Calculated properties

Formula & Symmetry & Theory & E$_{form}$ [eV atom⁻¹] \\
\hline
Ge$_4$TeSe$_7$ & #156 & DFT (r2SCAN) & -0.11 \\